Simulation summary

With a tunnelling model on r2SCAN (VASP, relaxed), we obtain for B_Si at the a-Ti₀.₅₀Si₀.₅₀/Si contact (plane 5, site 1, 4 Si neighbours, sample 23) a log10 of the specific contact resistivity in Ω·cm² of -9.45.
With a tunnelling model on r2SCAN (VASP, relaxed, k points: 4), we obtain for P_Si at the a-Ti₀.₃₃Si₀.₆₇/Si contact (plane 3, site 1, 4 Si neighbours, sample 4) a log10 of the specific contact resistivity in Ω·cm² of -9.50.
Calculations on Sb for Ge in the film (site 24, with 7 Ti as neighbours) at a contact of amorphous Ti0.50(Si,Ge)0.50 on Si0.5Ge0.5, wide sample 6 with a tunnelling model on r2SCAN (VASP, relaxed) yield a log10 of the specific contact resistivity in Ω·cm² of -8.82.
Calculations on In substituting for Si in atomic layer 2 of the interface between amorphous Ti₀.₅₀Si₀.₅₀ and Si (site 2, coordinated by 1 Ti and 4 Si, sample 3) with a tunnelling model on r2SCAN (VASP, relaxed, spin orbit: False) yield a log10 of the specific contact resistivity in Ω·cm² of -8.66.